Calculated properties

| crystal | symmetry | case | method | result |
|---|---|---|---|---|
| tetragonal Ca2TiSiO6 | P4/mmm, No. 123 | +1% [110] uniaxial strain | GGA-PBEsol | energy relative to the unstrained cell 0.942 meV/atom; uniaxial stress, positive in tension 3.218 GPa |
| trigonal ZnNiTe2 | P-3m1, No. 164 | in the MnNiTe2 lattice | GGA-PBEsol | density of states within about 0.2 eV of the Fermi level 0.574 states/eV per atom; mean Fermi velocity 6.168 10⁵ m/s |